Calculated properties

1. m-hafnium oxide, H interstitial complexed with Mg replacing Hf, net spin moment: 1 μB for charge 0, 0 μB for charge -1: HSE (remark: one charge is never the lowest (negative U); such energies were too low in their lab check) Eem^vert (e⁻ capture, initial q = 0) 3.37 eV